First-principles data

compound & symmetry & system & theory & remark & result \\
\hline
alpha-quartz germanium oxide & P3$_{1}$21 & Al–Si defect pair (Al$_\text{Ge}$–Si$_\text{Ge}$), charge +1, spin 1, about C1 symmetry, nucleus: Ge with 4 O at 1.71 to 1.86 Å, 1.86 Å from the atom with the most spin & PBEsol on HSE06 geometries & the isotropic part lacks core polarization & isotropic ⁷³Ge hyperfine coupling a 5.70 MHz; axial ⁷³Ge hyperfine coupling b (A∥ = a + 2b) 0.14 MHz \\
WSi2 & I4/mmm & K migration by the vacancy mechanism, on Si's site, paired with a vacancy of Si, rich limits set by the pure elements or spontaneous vacancies, ignoring other compounds & PBEsol on r2SCAN geometries & the same calculation in r2SCAN missed its lab check; may not be converged with the cell's size; diffusion in real samples may be far faster & activation energy of diffusion with equilibrium vacancies (W-rich) 1.95 eV; activation energy of diffusion with equilibrium vacancies (Si-rich) 2.62 eV \\